First-principles data

Calculations on the (111) surface of IrAl3 [Pm-3m] (6.7 Å film) with revPBE (remark: doubtful: it includes the strain energy of another functional's geometry) yield a surface energy of 0.88 J/m².